Computed values

Compound  Symmetry  Case  Method  Remark  Result
clean (-111) face of ZrO$_{2}$ in the monoclinic phase  -  Cl atom (bonded to Mo, and to Zr of the surface; one of 2 alike) of intact adsorbed MoO2Cl2, areal coverage of 0.75 per square nanometer  r2SCAN on r2SCAN+rVV10 geometries  at best metastable, as a reacted form is lower  Bader charge of Cl (ground state) -0.61 e; Bader charge of Cl (with the core hole, counting its charge) 0.05 e; adsorbate's gain of Bader electrons with the core hole (which overstates the charge transfer) 0.24
wurtzite GaN with Be on 12.5% of the cation sites and Sn on 12.5% of the cation sites  -  stress-free, one quasi-random Ga36Be6Sn6N48 cell  DFT-PBEsol  the same calculation in r2SCAN+rVV10 missed its lab check  optical permittivity perpendicular to c 6.25; optical permittivity along c 6.53
gaseous YCl2(NH3)  -  name: amminedichloroyttrium  ωB97M-V//ωB97X-D3(BJ)  not checked against measurements  adiabatic electron affinity 0.94 eV
layered hexagonal (held flat) AlN with compensating vacancies on 4.17% of the cation sites and compensating vacancies on 4.17% of the N sites  -  stress-free, Al46N46 cell  HSE06 on r2SCAN+rVV10 geometries  not checked against measurements  energy relative to the wurtzite phase 138.6 meV per formula unit
an adlayer of NH2 on Si-terminated Mo3Si(110)  -  1.35 nm² cell  rev-vdW-DF2  not checked against measurements; the surface itself rearranges  mean formation energy per adsorbate (11.8 per nm², against NH3(g) and H2(g)) -0.37 eV; mean formation energy per adsorbate (14.8 per nm², against NH3(g) and H2(g)) -0.11 eV
otherwise H-covered 4H-SiC(0001) with bilayer steps  -  reaction SiHCl3(g) → SiCl3* + H* (dissociative adsorption; SiCl3 goes to the C atom and H to the Si atom) at an atom of a step's edge and the lower terrace's nearest (bare C and bare Si), 2.62 nm² cell  transition-state theory on rev-vdW-DF2//r2SCAN+rVV10  r2SCAN+rVV10 missed its lab check on barriers  log10 of the rate of crossing the barrier in s⁻¹ (from the gas at 1 Torr, per free site, 1100 °C) 2.2; log10 of the rate of crossing the barrier in s⁻¹ (from the gas at 1 Torr, per free site, 1350 °C) 2.1; log10 of the rate of crossing the barrier in s⁻¹ (from the gas at 1 Torr, per free site, 1600 °C) 2.1; log10 of the rate constant of crossing the barrier in s⁻¹ (from the adsorbed state, 1100 °C) 11.3
hydroxylated α-cristobalite SiO$_{2}$(101) (single silanols, 4.9 OH/nm²)  -  Si atom (in C4H11NSi; bonded to N and 2 C, and to O of the surface) of the adsorbed product of the step O-SiMe2(NMe2)* + H → O-SiMe2(NMeCH2)* + H2 (earlier: SiMe2(NMe2)2 binds at O-H and loses NMe2 as HNMe2), areal coverage of 0.61 per square nanometer  HSE06 ΔSCF on r2SCAN+rVV10 geometries  its lab check passed, but had no case like this; the product may have lower forms  core-level Si 2p3/2 binding energy (from the vacuum level of the adsorbate-free surface, calibrated to one measured line) 107.07 eV; core-level Si 2p3/2 binding-energy shift (relative to the substrate's own line) -1.62 eV
WSi2  I4/mmm  free-standing 1.28 nm diameter [001] nanowire, 75 atoms per repeat, as W25Si50  DFT (r2SCAN)  this method missed its lab check on elements' work functions  work function 4.43 eV
gas-phase dissociative ionization e⁻ + FeCpCl(CO)2 → FeCp(CO)2 + Cl⁺ + 2 e⁻  -  -  B2GP-PLYP-D3(BJ)//ωB97X-D3(BJ)  not checked against measurements; spin-contaminated  thermochemical threshold energy at 0 K 15.66 eV
reaction Ir(Me-amd)* → Ir* + Me-amd* on Ir(111)  -  Me-amd: N,N'-dimethylacetamidinate  rev-vdW-DF2  -  Ir-N distance in the transition state (breaking bond) 2.60 Å; magnitude of the transition state's imaginary frequency (rigid slab) 46 cm-1; net Bader charge on the adsorbate in the transition state -0.26 e; zero-point correction to the forward barrier 0.02 eV
bare Ru(0001) slab  -  C atom (in C13H17HfO; bonded to H, 2 C and Hf; one of 6 alike) of reacted Hf(MeCp)2Me(OMe) (split into C13H17HfO (on Ru) and CH3 (on Ru)), areal coverage of 0.63 per square nanometer  r2SCAN ΔSCF on r2SCAN+rVV10 geometries  its lab check passed, but had no case like this; other products may be lower; a charge-transfer final state, so the main line may lie higher  core-level C 1s binding energy (from the Fermi level, calibrated to one measured line) 284.67 eV
reaction SiO* → O* + Si* on Ru/Si-terminated CsCl-type RuSi(110)  -  -  RPBE//rev-vdW-DF2  not checked against measurements; a pose that displaces a surface atom is lower  reaction energy (each species adsorbed separately) 0.78 eV